Calculated properties

| Compound | Theory | Remark | Em of the Pb–vacancy complex on Rh sites [eV] |
|---|---|---|---|
| Pb diffusion in bulk fcc Rh | PBEsol | the same calculation in r2SCAN missed its lab check | 2.08 |